Computed values

Task: estimate the HISS result for Hf5Mn4Ga (110) (P4/mmm) (6.7 Å slab).
Answer: calculated electronic band gap 0.00 eV

Q: What does DFT (LDA) give for a sheet of SbS2 (C2/m) (2 monolayers)?
A: The calculated electronic band gap is 1.13 eV.

Task: estimate the DFT-PBEsol result for the (010) surface of AgCu5 (Cmmm) (5.5 Å film).
Answer: calculated electronic band gap 0.00 eV

Q: What does hybrid DFT (HSE06) give for a (001) film of AuAgIn (about 9 Å thick)?
A: The calculated electronic band gap is 0.00 eV.